orthorhombic ordered Hf0.5Ti0.5O2 (Pmma), 2:2 superlattice by PBEsol -> average distance from Hf to its 6 nearest neighbors 2.063 Å